Simulation summary

| Formula | Space group | System | Method | Result |
|---|---|---|---|---|
| TaVRh6 intermetallic | P4/mmm, No. 123 | titanium-on-tantalum substitution, 1 in every 4 substituted | HSE06 | electronic DOS in a window of about ±0.4 eV centered on the Fermi energy 0.394 states/eV per atom |
| cobalt nickel germanide (CoNi7Ge4) | Pm, No. 6 | silver-on-nickel substitution (site 2 of 7), 1 in every 14 substituted | AM05 | electronic DOS in a window of about ±0.4 eV centered on the Fermi energy 0.514 states/eV per atom |
| Sc2PdZn5 | P21/m | Zr substituting for Sc (10-fold site), 1 in 8 | r²SCAN | electronic DOS in a window of about ±0.4 eV centered on the Fermi energy 0.435 states/eV per atom |
| GaBPSb | Cm | S substituting for Sb (site 3 of 3), 1 in 6 | r²SCAN+SOC | electronic DOS in a window of about ±0.4 eV centered on the Fermi energy 0.144 states/eV per atom |
| Hf3VCN3 | Amm2, No. 38 | neutral vacancy on the nitrogen sublattice (next to 4 Hf and 2 V), 32 atoms per supercell | PBEsol | electronic DOS in a window of about ±0.4 eV centered on the Fermi energy 0.379 states/eV per atom; net spin magnetisation per cell 0.078 μB; largest single-site spin moment (m_max) 0.164 μB |
| ordered Al0.875In0.125P | P-3m1, No. 164 | - | PBEsol | electronic DOS in a window of about ±0.4 eV centered on the Fermi energy 0.212 states/eV per atom; alloy formation enthalpy from the P63/mmc parent compounds AlP and InP 30.27 meV atom⁻¹ |
| barium titanium molybdenum oxide (Ba3Ti2MoO9) | P-3m1, No. 164 | neutral vacancy on the barium sublattice (site 1 of 2), 30 atoms per supercell | PBEsol | electronic DOS in a window of about ±0.4 eV centered on the Fermi energy 0.228 states/eV per atom |
| La8Ge3AsTe4 | R-3m | neutral Te vacancy (site 2 of 2), 32-atom cell | LDA | electronic DOS in a window of about ±0.4 eV centered on the Fermi energy 0.396 states/eV per atom |